DFT results

Compound & Space group & Functional & Shear modulus [GPa] & Young's modulus [GPa] \\
\hline
Al₂Co₃Mn & P4/mmm, #123 & r²SCAN & 124 & 304 \\
SnCdLi₂Te₄ & I-42m, #121 & r²SCAN+rVV10 & 11 & 29 \\